DFT results

Compound	Symmetry	Method	Atomic volume [Å^3/atom]
Ge2SnTiO6	P4/mmm	SevenNet-0 (machine-learned potential)	12.5
BAlSb2	R3m	DFT-PBE	24.1